Computed values

| Crystal | Space group | Method | Result |
|---|---|---|---|
| monoclinic Cd5HgS3Te2Se | Pm | revPBE+D3(BJ) | hole eff. mass (directional harmonic avg.) 0.174 m₀; ΔH_mix relative to Cd5HgS3Te3 (Pm) and Cd5HgS3Se3 (Pm) 1.721 meV per atom |
| trigonal PtSeTe | P3m1 | LDA | average DOS within approximately ±0.2 eV of the Fermi level 0.333 states/eV per atom; Fermi-surface average of vF 5.396 10⁵ m/s |